LDA gives Cu2O3 (space group Fdd2) (remark: doubtful: the gap is so narrow that the bands may be crossed or inverted) a calculated band gap of 0.10 eV.